DFT results

[harmonic transition-state theory on r2SCAN+rVV10//rev-vdW-DF2] reaction Ru(cymene)(chd)* → Ru(chd)* + cymene* on Ru(10-15) precovered with 0.6 cymene per nm², 1.69 nm² cell, chd: 1,3-cyclohexadiene, cymene: p-cymene (remark: the same calculation in rev-vdW-DF2 missed its lab check on clean surfaces' barriers; the barrier may be far too high, as the path may not begin at the reactant's lowest pose; the search may have missed a lower arrangement of the layer; may be too fast, as any rise to the separated fragments isn't counted): log10 γ (reaction probability per gas-phase collision with the surface, no blocking by the layer, 300 °C) = 0.0